According to TASK, Si substituting for C near the SiO2/4H-SiC interfaces on the (0001) and (000-1) faces, model 3 (3.8 Å into the 4H-SiC from interface 1, the Si face, (0001), of 4H-SiC against SiO2, at a site bonded to 4 Si) (remark: one site in one model; the same calculation in HSE06 missed its lab check) has a transition level above valence band of 4H-SiC (+1/0) of 0.03 eV.